DFT results

CdZnS₂ (No. 115)
functional: DFT-PBE
atomic volume: 23.0 Å3/atom